Calculated properties

When CaGaGeH (P3m1) is calculated with PBE (remark: without LO-TO splitting), the highest-frequency Γ mode without LO–TO splitting is 1158 cm⁻¹.